With r2SCAN meta-GGA, we obtain for beta-Ga2Se3 (Cc) an elastic stiffness constant C44 of 21.7 GPa, an elastic stiffness constant C55 of 21.2 GPa, an elastic stiffness constant C66 of 25.4 GPa, an elastic stiffness constant C15 of 7.6 GPa, an elastic stiffness constant C25 of -8.4 GPa and an elastic stiffness constant C35 of -3.1 GPa.